Computed values

DFT-r2SCAN gives an O atom (bonded to 1 In, 2 Ga and 1 Zn; to 1 In, 1 Ga and 1 Zn without the defect; 3.81 Å from the defect) at interstitial H (charge +1; as a hydroxyl; nearest metals Ga at 2.3 Å, Ga at 2.3 Å, Zn at 2.4 Å, Zn at 2.5 Å and In at 2.6 Å) in a-InGaZnO (In:Ga:Zn = 2:2:1) (remark: such values missed their lab check; a learned potential made the glass; includes a lasting rearrangement of the glass) a ¹⁷O quadrupole coupling constant (C_Q) of -3.26 MHz and a quadrupole asymmetry parameter η of 0.77.
PBE0-D3(BJ)/SMD//B3LYP-D4 predicts that Si–O bond cleavage in Si(OH)₃-OSi(OSiH₃)₃ (a cluster model of SiO₂) by F⁻ in aqueous solution (explicit solvation by 3 further H2O, 1 mol dm⁻³ etchant, by an associative mechanism) (remark: this method missed its lab check; the change with temperature is unreliable) has a log10 of the pseudo-first-order Eyring rate constant per bond in s⁻¹ at 80 °C and 1 mol/L etchant of 4.2.
PBEsol + Landauer transport predicts that the fcc Cu(111) / 7 atomic planes of N-terminated WC-type TaN(0001) / fcc Cu(111) junction (bottom-up layer order, 4:3:4 surface meshes in the common cell, largest strain 0.4%, in-plane misorientation of close-packed rows 30° between layers 1 and 2 and 30° between layers 2 and 3, twinned electrodes) (remark: the same calculation in r2SCAN missed its lab check on sharp joins of pure metals; an idealized interface) has an area-specific resistance of 4.98 fΩ m², a mean electron reflection probability of 84.8 % and a Landauer–Büttiker conductance per unit area of 0.1703 ×10¹⁵ S/m².
LAK on r2SCAN geometries predicts that an O atom (bonded to 2 Ga and 1 Zn; 3.34 Å from the defect) at an O vacancy holding one H (charge +1; as H on metal; the missing O was bonded to 1 In, 1 Ga and 2 Zn; nearest metals Zn at 1.9 Å, Zn at 1.9 Å, In at 2.3 Å, Ga at 2.9 Å and Ga at 3.6 Å) in a-InGaZnO (In:Ga:Zn = 1:1:2) (remark: such values missed their lab check; a learned potential made the glass) has a ¹⁷O quadrupole coupling constant (C_Q) of 5.32 MHz.